{"formula": "Im-3m Mo(110) on Pbcn FeAl3Si2(110)", "xc": "r²SCAN+rVV10", "W_sep [J m⁻²]": 3.87, "shortest interfacial contact distance [Å]": 2.47, "CPD [eV]": 0.26}
{"formula": "orthorhombic YAlO3 (001)/monoclinic Bi2Se3O10 (100)", "xc": "r²SCAN+rVV10", "W_sep [J m⁻²]": 0.85, "shortest interfacial contact distance [Å]": 1.80, "potential step due to the interface dipole [eV]": -1.27}